First-principles data

orthorhombic AlSn₃Sb₃ (Pnma) by r2SCAN+rVV10 => density ρ 6.23 g/cc, ΔE vs. competing phases 152 meV/atom, cohesion energy 3.14 eV per atom, electronic DOS g(E_F) 0.14 per eV per atom